Simulation summary

| compound | symmetry | system | theory | computed band gap [eV] |
|---|---|---|---|---|
| ordered GeS$_{0.25}$Se$_{0.5}$Te$_{0.25}$ | Pm | (001) biaxial strain, ε = +1% | PW91 | 0.7 |
| ordered TlCl$_{0.25}$Br$_{0.75}$ | Cmmm | - | HSE06@PBE | 2.6 |